Relaxed structures from a DFT study of these cases:
- C on O's site with added H near the interface of amorphous HfO2 on amorphous InGa3Zn2O8
- C on O's site near the interface of amorphous HfO2 on amorphous InGa3Zn2O8

They can include metastable forms and reference structures, such as a clean host or a free molecule. Learned potentials proposed many of the starting structures, and made any amorphous part.

A periodic cell (CGa30Hf40In10O159Zn20, charge +3, net moment 1 μB), relaxed in r2SCAN:
260
Lattice="11 0 0 0 11 0 0 0 25.96" pbc="T T T"
Ga 0.899 4.84 0.212
O 0.631 1.291 0.395
Ga 1.854 9.305 0.563
O 4.55 5.705 0.704
O 0.665 7.919 0.743
O 4.332 10.961 0.677
O 10.273 5.799 0.94
O 3.513 8.43 0.928
Zn 4.782 1.877 0.994
In 9.752 2.409 1.117
O 7.664 9.93 1.331
Zn 7.279 0.83 1.722
O 1.853 5.48 1.713
O 7.23 5.847 1.666
Zn 7.115 7.938 1.81
In 9.768 9.819 1.853
O 1.019 10.304 1.921
Ga 1.412 1.263 2.134
O 6.233 2.596 2.142
Zn 5.752 4.556 2.051
Ga 4.537 9.749 2.121
O 3.169 1.994 2.178
Ga 0.515 6.753 2.277
O 9.103 7.779 2.318
O 0.608 3.009 2.401
O 9.329 0.834 2.495
Ga 8.91 5.549 2.531
In 3.482 6.746 2.476
O 8.897 3.677 2.572
Zn 2.655 3.811 2.705
O 5.273 8.04 2.869
O 5.784 0.033 3.018
O 1.701 7.833 3.187
O 4.284 4.874 3.365
O 3.344 10.134 3.472
Zn 7.551 2.826 3.637
O 10.588 5.764 3.564
Zn 4.064 0.981 3.701
Ga 1.492 9.651 3.717
Ga 0.201 4.046 3.909
O 1.182 0.725 4.046
O 10.327 9.626 4.02
O 8.14 6.035 4.266
In 10.099 0.783 4.513
In 9.102 7.905 4.474
Ga 6.774 10.616 4.489
O 1.936 4.268 4.581
Ga 5.525 7.823 4.716
O 7.147 8.851 4.702
O 3.516 6.873 4.856
O 8.043 0.942 4.957
O 10.274 2.923 5.039
O 6.641 3.504 5.142
Ga 3.528 5.016 5.152
O 3.7 1.921 5.281
Ga 7.233 5.152 5.565
O 1.659 9.388 5.6
O 5.908 6.395 5.774
O 5.908 0.208 6.006
In 1.924 1.161 6.007
Ga 2.81 8.073 6.03
Zn 5.111 2.806 6.17
O 4.618 8.658 6.346
O 9.764 7.879 6.446
O 10.831 0.317 6.586
Zn 0.009 9.329 6.644
Ga 7.501 1.076 6.779
Ga 10.478 3.331 6.81
O 4.133 4.467 6.84
Ga 4.79 10.332 7.13
O 10.523 5.122 7.15
O 1.113 2.618 7.304
O 7.94 5.155 7.297
O 3.1 0.015 7.452
Zn 5.64 7.208 7.462
O 6.33 2.247 7.63
O 9.115 2.266 7.594
Ga 9.134 6.575 7.58
O 2.088 7.497 7.636
O 8.346 10.727 7.829
Zn 0.987 5.942 7.858
Ga 9.951 0.597 8.269
O 7.414 7.585 8.278
O 5.825 10.279 8.644
In 7.728 3.553 8.699
Ga 4.272 4.617 8.721
O 0.4 9.857 8.696
Ga 7.491 9.364 8.863
Ga 2.229 10.303 8.914
Zn 1.906 2.489 8.966
O 4.583 6.625 9.023
O 10.272 6.927 9.116
Zn 5.499 1.348 9.191
O 3.828 2.862 9.31
O 2.349 5.409 9.257
Ga 2.835 7.364 9.381
O 6.038 4.586 9.584
O 3.465 9.119 9.597
O 2.024 0.725 10.022
Ga 10.741 8.669 9.998
O 9.839 1.058 10.137
O 8.964 9.306 10.141
O 7.05 2.105 10.185
O 9.112 4.154 10.201
In 6.473 6.55 10.19
Ga 9.659 5.87 10.549
O 1.36 7.786 10.622
O 6.426 8.675 10.598
O 1.109 3.04 10.676
O 4.922 0.495 10.842
Ga 4.85 9.687 10.775
Ga 1.697 4.756 10.864
Ga 8.183 0.975 11.078
Zn 0.51 0.507 11.162
O 8.294 6.841 11.199
In 3.442 1.841 11.28
Zn 6.425 3.444 11.513
O 0.093 5.343 11.591
Ga 8.016 8.786 11.711
In 10.107 3.08 11.791
O 0.142 9.677 11.877
O 4.445 3.369 12.285
O 7.763 10.65 12.262
O 5.913 6.094 12.371
O 4.423 9.004 12.448
Ga 1.185 8.137 12.506
O 8.159 2.149 12.568
C 6.556 5.025 12.721
O 0.026 1.459 12.841
O 2.769 0.752 12.929
Ga 3.237 4.644 12.891
O 2.258 6.416 12.986
O 10.652 7.405 13.296
Zn 5.783 7.934 13.355
O 7.655 8.293 13.432
O 1.643 3.756 13.453
Zn 10.415 10.547 13.463
O 9.813 4.122 13.614
Hf 0.283 5.525 13.719
Zn 3.472 10.088 13.688
O 6.891 4.907 13.966
Hf 7.511 0.869 14.114
Hf 1.671 1.829 14.169
O 2.013 8.675 14.163
O 4.079 5.225 14.47
Zn 8.983 7.596 14.535
O 9.057 10.796 14.817
O 5.913 2.073 14.858
Hf 3.109 7.053 14.887
O 0.658 0.053 15.022
O 4.956 7.896 15.097
O 6.169 10.569 15.197
O 8.61 2.224 15.34
Hf 8.668 4.228 15.318
O 9.809 5.967 15.254
O 3.376 2.429 15.367
Hf 5.202 3.867 15.399
O 1.47 5.79 15.409
O 3.223 10.599 15.561
O 0.716 2.428 15.95
Hf 10.123 1.087 16.149
Hf 4.737 0.766 16.213
O 7.883 7.757 16.297
Hf 1.429 9.574 16.295
O 6.921 4.651 16.424
Hf 6.205 8.942 16.447
O 2.688 7.889 16.677
O 10.87 7.989 16.658
Hf 0.137 5.963 16.902
O 9.873 4.276 17.004
Hf 2.307 2.988 17.168
O 4.405 3.904 17.205
O 10.448 10.432 17.337
O 6.113 1.373 17.635
Hf 9.2 8.627 17.743
O 4.953 9.986 17.713
O 5.459 7.44 17.77
O 3.602 1.591 17.876
O 1.639 4.731 17.919
Hf 6.81 6.024 17.94
O 7.607 9.875 17.868
O 9.606 1.747 17.991
O 2.189 10.107 18.005
Hf 3.573 8.28 18.496
O 1.229 2.023 18.623
O 8.389 6.941 18.749
Hf 5.317 2.88 18.857
Hf 10.427 3.475 18.9
O 10.769 5.885 18.916
O 1.652 7.744 19.199
Hf 6.536 0.106 19.299
Hf 10.118 0.247 19.324
O 6.015 4.868 19.261
Hf 2.765 0.528 19.435
O 3.712 6.403 19.519
O 10.126 8.993 19.488
O 8.846 4.357 19.825
O 6.997 2.208 19.86
Hf 1.716 5.776 19.867
O 4.755 1.018 20.038
O 3.442 9.565 20.143
O 0.873 10.906 20.284
O 8.371 10.922 20.26
O 4.186 3.464 20.416
O 10.014 2.013 20.475
O 0.71 4.001 20.453
Hf 9.47 6.248 20.474
Hf 0.91 8.882 20.691
O 6.224 9.737 20.91
Hf 4.648 5.351 21.122
O 2.472 1.653 21.199
O 0.31 6.851 21.294
Hf 7.787 3.312 21.361
O 8.251 7.599 21.381
Hf 0.646 2.269 21.603
O 2.619 5.656 21.695
O 6.59 4.901 21.816
Hf 8.159 9.58 21.848
O 5.314 7.177 21.934
Hf 4.47 9.097 21.911
O 10.318 9.524 21.995
Hf 4.301 2.064 22.072
O 9.032 5.243 22.23
O 2.336 8.466 22.163
O 6.313 2.208 22.518
O 4.326 0.004 22.56
O 4.238 4.026 22.884
Hf 7.196 6.603 22.877
O 8.775 2.706 23.039
Hf 1.671 6.774 23.108
O 0.525 3.449 23.193
O 0.489 0.911 23.267
O 7.183 8.647 23.454
O 8.692 10.69 23.542
Hf 10.7 10.159 23.84
Hf 9.676 4.338 23.951
O 0.335 8.198 23.97
O 4.334 8.923 24.04
O 3.223 1.729 24.06
Hf 7.16 2.151 24.44
O 5.843 5.935 24.422
O 3.15 6.361 24.389
O 0.346 5.769 24.5
O 8.618 6.391 24.507
Hf 3.952 10.86 24.593
O 6.106 0.277 24.701
Hf 1.31 2.173 24.71
Hf 4.173 4.454 24.81
O 1.951 10.269 24.972
O 8.06 3.873 25.132
Hf 7.502 9.908 25.166
O 5.447 2.977 25.397
Hf 10.214 7.324 25.404
Hf 4.678 7.434 25.372
O 2.365 3.821 25.508
O 10.714 3.471 25.568
O 9.618 9.353 25.566
Zn 7.258 5.495 25.765
O 8.254 1.217 25.911
O 6.394 8.268 25.936

A periodic cell (CGa30Hf40In10O159Zn20, charge -1, net moment 1 μB), relaxed in r2SCAN:
260
Lattice="11 0 0 0 11 0 0 0 25.96" pbc="T T T"
O 6.317 8.373 0.017
Ga 0.886 4.841 0.197
O 0.648 1.323 0.368
Ga 1.837 9.331 0.551
O 4.534 5.737 0.73
O 4.291 10.977 0.652
O 0.604 7.989 0.786
O 3.48 8.448 0.911
Zn 4.781 1.877 0.994
O 10.287 5.813 0.953
In 9.748 2.436 1.097
O 7.707 9.953 1.338
Zn 7.296 0.851 1.715
O 1.852 5.49 1.686
O 7.203 5.853 1.71
Zn 7.105 7.957 1.802
In 9.796 9.822 1.839
O 1.04 10.344 1.917
Ga 1.412 1.284 2.127
O 6.252 2.604 2.126
Zn 5.746 4.556 2.106
Ga 4.527 9.76 2.084
O 3.169 2.012 2.169
Ga 0.525 6.756 2.274
O 9.076 7.776 2.316
O 0.598 3.025 2.386
O 9.357 0.864 2.476
Ga 8.914 5.588 2.538
In 3.485 6.754 2.472
O 8.915 3.705 2.575
Zn 2.643 3.823 2.697
O 5.255 8.064 2.857
O 5.779 0.051 2.966
O 1.717 7.853 3.15
O 4.26 4.876 3.359
O 3.357 10.147 3.455
Zn 7.58 2.82 3.64
O 10.606 5.778 3.565
Zn 4.045 0.984 3.714
Ga 1.513 9.667 3.722
Ga 0.183 4.051 3.912
O 1.208 0.748 4.048
O 10.319 9.645 3.974
O 8.173 6.058 4.271
Ga 6.77 10.65 4.446
In 10.119 0.796 4.52
In 9.093 7.941 4.483
O 1.923 4.258 4.558
Ga 5.491 7.874 4.711
O 7.137 8.885 4.656
O 3.484 6.868 4.842
O 8.041 0.98 4.921
O 6.583 3.582 5.038
O 10.317 2.931 5.078
Ga 3.498 5.023 5.153
O 3.69 1.978 5.253
Ga 7.234 5.181 5.548
O 1.634 9.318 5.564
O 5.913 6.431 5.724
O 5.875 0.241 5.931
In 1.913 1.278 6.049
Zn 5.102 2.87 6.148
Ga 2.771 8.017 6.073
O 4.584 8.675 6.293
O 9.759 7.894 6.437
O 10.865 0.334 6.536
Zn 0.048 9.306 6.683
Ga 7.496 1.054 6.775
O 4.104 4.498 6.815
Ga 10.531 3.351 6.873
Ga 4.746 10.361 7.067
O 10.534 5.143 7.192
O 7.963 5.159 7.252
O 3.05 0.008 7.378
O 1.141 2.637 7.436
Zn 5.651 7.207 7.433
O 6.361 2.301 7.526
O 9.146 2.286 7.598
Ga 9.109 6.61 7.597
O 2.007 7.458 7.64
O 8.392 10.713 7.746
Ga 10.004 0.594 8.236
Zn 0.915 5.877 8.153
O 7.417 7.63 8.198
O 5.849 10.368 8.504
O 0.368 9.841 8.632
In 7.725 3.572 8.683
Ga 4.245 4.661 8.738
Ga 7.454 9.397 8.817
O 4.514 6.647 8.886
Ga 2.204 10.363 8.909
Zn 5.494 1.474 9.101
Zn 1.959 2.532 9.204
O 10.171 6.91 9.179
O 3.898 2.899 9.252
O 6.055 4.665 9.439
Ga 2.797 7.392 9.389
O 2.293 5.495 9.466
O 3.471 9.148 9.493
O 1.983 0.748 10.005
O 7.214 1.979 10.027
Ga 10.693 8.731 10.008
O 9.96 0.95 10.071
O 8.899 9.353 10.137
In 6.318 6.599 10.205
O 8.809 4.181 10.492
O 6.372 8.79 10.457
O 4.795 0.589 10.615
O 0.807 3.278 10.577
O 1.327 7.91 10.573
Ga 9.523 5.889 10.656
Ga 4.804 9.803 10.686
Ga 8.323 0.864 10.956
Zn 0.599 0.535 11.219
Ga 1.676 4.823 11.179
O 8.138 6.893 11.198
In 4.186 2.259 11.604
Zn 7.294 3.455 11.631
O 3.338 4.25 11.626
O 10.987 5.531 11.67
Ga 7.878 8.816 11.682
O 0.055 9.659 11.839
O 5.155 6.649 11.926
In 10.292 3.111 12.041
O 7.561 10.699 12.175
O 4.404 9.353 12.407
O 8.491 2.007 12.47
Ga 1.108 8.139 12.494
Ga 4.667 5.059 12.588
C 5.714 3.421 12.694
O 2.98 1.144 12.914
O 2.041 6.507 12.887
O 0.136 1.288 12.955
Zn 5.635 8.07 13.202
O 1.158 3.797 13.319
O 7.535 8.29 13.394
Zn 10.32 10.441 13.449
O 10.558 7.538 13.467
Zn 3.367 10.338 13.595
O 9.548 4.336 13.653
Hf 0.176 5.603 13.817
Hf 7.384 0.88 14.02
Hf 1.736 2.108 14.094
O 2.065 8.779 14.095
O 4.204 5.375 14.381
Zn 8.944 7.642 14.528
Hf 3.069 7.005 14.676
O 8.811 10.737 14.695
O 5.721 1.907 14.941
O 4.854 7.976 14.971
Hf 5.146 3.822 15.223
O 0.226 10.53 15.156
O 6.135 10.498 15.225
O 8.532 2.187 15.264
O 1.579 5.728 15.319
O 3.138 2.945 15.478
O 6.935 4.905 15.498
O 3.018 10.899 15.451
Hf 8.787 4.209 15.587
O 9.979 5.926 15.587
O 0.667 1.935 15.818
Hf 9.928 0.868 16.075
O 7.977 7.857 16.176
Hf 1.507 9.467 16.161
Hf 4.732 0.59 16.281
Hf 6.158 8.754 16.358
O 2.623 7.692 16.607
O 10.916 8.091 16.788
O 10.971 4.041 16.98
Hf 0.574 6.157 17.012
Hf 1.854 2.998 17.181
O 5.244 3.996 17.201
O 4.734 9.796 17.487
O 9.93 10.414 17.545
O 8.395 4.339 17.593
O 5.439 7.213 17.595
O 6.037 1.187 17.727
Hf 6.751 5.595 17.831
Hf 9.068 8.499 17.81
O 3.499 1.797 17.872
O 9.524 1.861 17.867
O 2.101 10.094 17.93
O 2.138 4.864 17.995
O 7.332 9.613 18.018
Hf 3.622 8.116 18.404
O 1.038 1.771 18.645
O 8.159 6.83 18.714
Hf 10.018 3.669 18.794
Hf 5.261 2.796 18.866
O 10.715 5.778 18.868
O 1.655 7.574 19.062
Hf 10.153 0.487 19.241
Hf 2.684 0.486 19.34
Hf 6.552 0.017 19.353
O 6.073 4.75 19.48
O 10.082 8.409 19.597
O 3.82 6.446 19.65
O 6.964 2.11 19.864
Hf 1.769 5.658 19.894
O 4.667 0.942 20.021
O 3.454 9.45 20.033
O 8.801 4.517 20.168
O 0.8 10.757 20.209
O 8.456 10.828 20.175
O 0.705 3.939 20.285
Hf 9.428 6.46 20.424
O 9.846 2.124 20.47
O 4.157 3.434 20.453
Hf 0.878 8.755 20.561
O 6.215 9.786 21.009
O 2.366 1.609 21.15
Hf 4.726 5.327 21.169
Hf 7.665 3.283 21.328
O 0.374 6.764 21.293
O 8.082 7.675 21.355
Hf 0.566 2.356 21.503
O 2.65 5.582 21.73
Hf 4.407 9.047 21.852
Hf 8.167 9.616 21.859
Hf 4.21 2.013 22.029
O 6.619 4.892 22.004
O 5.316 7.181 22.006
O 10.303 9.458 21.983
O 2.309 8.427 22.099
O 9.104 5.614 22.418
O 6.23 2.145 22.524
O 4.225 10.958 22.524
O 4.233 3.977 22.914
Hf 7.249 6.649 22.944
O 8.705 2.801 22.994
O 0.47 3.495 23.127
Hf 1.651 6.754 23.068
O 0.441 0.943 23.226
O 7.263 8.681 23.533
O 8.713 10.754 23.53
Hf 10.714 10.16 23.788
Hf 9.644 4.397 23.916
O 3.176 1.705 24.031
O 0.351 8.193 23.971
O 4.298 8.913 24.014
Hf 7.111 2.184 24.419
O 3.127 6.36 24.395
O 0.333 5.782 24.512
O 5.82 5.958 24.471
Hf 3.931 10.847 24.556
O 6.082 0.288 24.684
Hf 1.271 2.185 24.653
O 8.541 6.477 24.697
Hf 4.154 4.479 24.801
O 1.92 10.266 24.942
O 8.04 3.892 25.123
Hf 7.521 9.959 25.173
O 5.425 2.988 25.404
Hf 10.218 7.347 25.404
Hf 4.659 7.45 25.362
O 10.69 3.488 25.534
O 2.343 3.821 25.473
O 9.638 9.398 25.542
Zn 7.212 5.472 25.817
O 8.223 1.241 25.888

A periodic cell (CGa30Hf40In10O159Zn20, charge +4), relaxed in r2SCAN:
260
Lattice="11 0 0 0 11 0 0 0 25.96" pbc="T T T"
Ga 0.91 4.846 0.226
O 0.641 1.302 0.395
Ga 1.866 9.322 0.572
O 4.561 5.717 0.7
O 0.683 7.931 0.736
O 4.348 10.974 0.677
O 10.286 5.811 0.935
O 3.526 8.448 0.926
Zn 4.796 1.889 1.004
In 9.756 2.425 1.117
O 7.684 9.941 1.336
Zn 7.292 0.842 1.733
O 1.867 5.502 1.717
O 7.251 5.873 1.669
Zn 7.141 7.958 1.813
In 9.788 9.843 1.858
O 1.034 10.327 1.928
Ga 1.425 1.287 2.137
O 6.251 2.618 2.138
Zn 5.775 4.577 2.055
Ga 4.556 9.77 2.126
O 3.183 2.01 2.183
Ga 0.526 6.779 2.278
O 9.141 7.803 2.323
O 0.625 3.034 2.39
O 9.343 0.856 2.497
Ga 8.93 5.566 2.537
In 3.492 6.772 2.475
O 8.91 3.696 2.574
Zn 2.681 3.831 2.703
O 5.295 8.064 2.857
O 5.801 0.057 3.026
O 1.71 7.863 3.186
O 4.306 4.899 3.357
O 3.361 10.152 3.476
Zn 7.563 2.842 3.636
O 10.608 5.782 3.562
Zn 4.068 0.997 3.714
Ga 1.506 9.682 3.726
Ga 0.23 4.07 3.902
O 10.344 9.665 4.032
O 1.203 0.76 4.062
O 8.166 6.066 4.268
In 10.121 0.812 4.519
In 9.127 7.937 4.476
Ga 6.795 10.641 4.495
O 1.962 4.289 4.582
Ga 5.548 7.846 4.7
O 7.168 8.876 4.7
O 3.545 6.908 4.832
O 8.064 0.974 4.956
O 10.308 2.947 5.037
O 6.661 3.53 5.143
Ga 3.553 5.052 5.139
O 3.718 1.962 5.282
Ga 7.259 5.176 5.562
O 1.672 9.414 5.604
O 5.926 6.414 5.76
O 5.939 0.236 6.019
In 1.932 1.253 6.026
Ga 2.837 8.11 6.002
Zn 5.122 2.852 6.169
O 4.64 8.698 6.327
O 9.788 7.928 6.448
O 10.864 0.375 6.635
Zn 0.031 9.38 6.655
Ga 7.518 1.131 6.772
Ga 10.479 3.389 6.8
O 4.134 4.516 6.838
O 10.58 5.178 7.12
Ga 4.805 10.369 7.125
O 1.115 2.706 7.339
O 7.995 5.166 7.283
O 3.125 0.07 7.437
Zn 5.698 7.268 7.432
O 6.339 2.289 7.625
O 9.122 2.322 7.583
Ga 9.171 6.599 7.553
O 2.147 7.493 7.61
Zn 1.074 5.936 7.832
O 8.352 10.804 7.856
Ga 9.951 0.694 8.293
O 7.455 7.61 8.257
In 7.726 3.58 8.711
Ga 4.336 4.663 8.708
O 0.462 9.804 8.683
O 5.804 10.255 8.666
Ga 7.522 9.392 8.837
Ga 2.226 10.41 8.892
Zn 1.946 2.719 8.982
O 4.647 6.733 9.005
O 10.291 6.89 9.116
Zn 5.49 1.447 9.193
O 3.897 2.904 9.269
O 2.467 5.479 9.308
Ga 2.911 7.449 9.331
O 6.067 4.65 9.561
O 3.397 9.211 9.672
O 1.903 0.867 9.932
Ga 10.755 8.618 9.926
O 9.006 9.286 10.06
O 9.907 1.156 10.183
O 7.094 2.119 10.179
O 9.2 4.073 10.161
In 6.469 6.601 10.194
Ga 9.598 5.821 10.499
O 1.384 7.62 10.637
O 6.506 8.737 10.593
Ga 4.92 9.765 10.69
O 4.895 0.575 10.815
O 1.501 3.31 10.828
Ga 1.725 5.183 10.953
Ga 8.23 1.067 11.15
Zn 0.585 0.393 11.23
In 3.356 1.882 11.232
O 8.295 6.826 11.19
O 10.99 5.294 11.58
In 10.43 3.073 11.66
Zn 6.426 3.345 11.668
Ga 8.113 8.775 11.666
O 0.054 9.601 11.788
O 4.37 3.309 12.339
O 8.178 10.632 12.304
O 5.922 6.107 12.396
Ga 1.08 8.178 12.426
O 4.591 9.104 12.403
O 2.334 5.814 12.621
O 2.589 0.618 12.734
O 7.714 2.092 12.676
O 10.918 1.375 12.831
C 6.509 5.024 12.752
Ga 3.149 4.231 13.295
O 10.717 7.313 13.299
Zn 5.845 7.973 13.329
Zn 10.037 10.568 13.343
O 7.724 8.3 13.401
O 9.744 4.024 13.539
O 1.5 3.482 13.621
Zn 3.474 10.064 13.568
Hf 0.239 5.391 13.682
O 2.197 8.466 13.86
O 6.852 4.906 14.013
Hf 7.368 0.869 14.234
Hf 1.656 1.466 14.287
O 4.049 5.159 14.631
Zn 8.988 7.57 14.555
Hf 3.144 7.028 14.886
O 0.421 10.842 14.939
O 5.818 2.045 15.008
O 8.856 10.738 14.963
O 4.979 7.835 15.064
O 5.979 10.52 15.141
O 9.799 5.913 15.203
Hf 8.645 4.2 15.256
O 1.457 5.811 15.299
O 8.52 2.209 15.377
O 3.29 2.368 15.391
O 2.933 10.748 15.384
Hf 5.265 3.874 15.536
O 0.668 2.196 16.012
Hf 9.995 1.014 16.171
Hf 4.616 0.706 16.257
O 7.876 7.729 16.305
Hf 6.177 8.916 16.423
Hf 1.292 9.557 16.361
O 6.953 4.638 16.485
O 2.646 7.918 16.597
O 10.813 7.958 16.649
O 9.906 4.223 16.942
Hf 0.134 5.92 16.861
Hf 2.231 2.914 17.18
O 4.379 3.844 17.269
O 10.421 10.396 17.377
O 4.757 9.907 17.51
O 6.032 1.289 17.669
O 5.44 7.428 17.756
Hf 9.146 8.615 17.77
O 3.531 1.551 17.919
O 1.63 4.715 17.851
O 7.512 9.835 17.9
O 9.529 1.704 18.016
Hf 6.799 6.019 17.988
O 2.115 10.123 18.002
Hf 3.544 8.265 18.469
O 1.145 2 18.67
O 8.353 6.956 18.792
Hf 5.291 2.846 18.898
Hf 10.375 3.455 18.884
O 10.744 5.883 18.866
O 1.633 7.742 19.167
O 5.98 4.857 19.285
Hf 6.585 0.142 19.377
Hf 10.15 0.253 19.357
Hf 2.762 0.494 19.497
O 3.691 6.389 19.494
O 10.107 8.987 19.501
O 8.802 4.356 19.784
Hf 1.703 5.77 19.842
O 7.008 2.204 19.859
O 4.76 1.01 20.067
O 3.505 9.551 20.09
O 0.891 10.874 20.328
O 8.407 10.924 20.29
O 4.173 3.451 20.442
O 0.669 4.021 20.421
O 9.993 2.024 20.499
Hf 9.47 6.224 20.473
Hf 0.872 8.845 20.703
O 6.249 9.751 20.934
Hf 4.641 5.346 21.125
O 2.467 1.667 21.206
O 0.306 6.833 21.275
Hf 7.797 3.316 21.385
O 8.279 7.58 21.405
Hf 0.641 2.299 21.605
O 2.604 5.645 21.672
O 6.587 4.9 21.824
O 5.317 7.176 21.923
Hf 4.477 9.091 21.912
Hf 8.18 9.564 21.876
O 10.328 9.508 22.012
Hf 4.296 2.071 22.108
O 2.352 8.451 22.121
O 9.04 5.19 22.203
O 6.316 2.215 22.514
O 4.307 0 22.554
O 4.239 4.042 22.895
Hf 7.194 6.599 22.883
O 8.773 2.706 23.064
Hf 1.691 6.764 23.112
O 0.537 3.47 23.19
O 0.49 0.928 23.264
O 7.194 8.642 23.463
O 8.712 10.687 23.549
Hf 10.727 10.166 23.853
Hf 9.681 4.349 23.966
O 0.368 8.201 23.966
O 4.34 8.923 24.034
O 3.235 1.734 24.063
O 5.861 5.946 24.43
O 3.171 6.371 24.38
Hf 7.164 2.157 24.452
O 0.364 5.772 24.499
O 8.648 6.377 24.484
Hf 3.962 10.86 24.595
O 6.113 0.278 24.686
Hf 1.318 2.183 24.712
Hf 4.183 4.465 24.827
O 1.954 10.28 24.972
O 8.073 3.874 25.157
Hf 7.519 9.924 25.175
O 5.454 2.981 25.397
Hf 10.237 7.332 25.399
Hf 4.696 7.446 25.381
O 2.374 3.829 25.513
O 10.726 3.478 25.566
O 9.64 9.358 25.565
Zn 7.28 5.506 25.771
O 8.256 1.213 25.911
O 6.409 8.285 25.938
